Simulation summary

Compound  Space group  Method  Result
tetragonal IrPtGa₂  P4/mmm  DFT-r2SCAN  plasma frequency 7.03 eV; rms Fermi velocity 10.5 ×10⁵ m/s; resistivity times mean free path 10.8 ×10⁻¹⁶ Ω m²; lowest plasma frequency 5.65 eV; highest plasma frequency 9.18 eV; resistivity times mean free path along best axis 6.57 ×10⁻¹⁶ Ω m²
monoclinic C₁₃H₁₅F₃N₂OS  P2₁  r2SCAN+rVV10  mean Bader charge (C) 0.23 e; mean Bader charge (H) 0.07 e; mean Bader charge (O) -1.34 e; mean Bader charge (N) -1.23 e; mean Bader charge (S) 1.67 e; mean Bader charge (F) -0.68 e